Computed values

Calculations on migration of Mg atoms through the bulk copper lattice with RPBE+D4 (remark: the same calculation in r2SCAN missed its lab check) yield a migration barrier of the pair of substitutional Mg and a vacancy on Cu sites of 0.81 eV.